First-principles data

1. P-6m2 WC(11-20) on P3121 GaAsO4(01-12): r2SCAN+rVV10 (remark: this method failed a lab check: work of separation) work of separation per unit area 1.88 J m-2